Task: estimate the r²SCAN result for BaPtP2O7 (Pnma).
Answer: mean Bader charge (Ba) 1.74 e, mean Bader charge (Pt) 0.93 e, mean Bader charge (P) 3.86 e and mean Bader charge (O) -1.49 e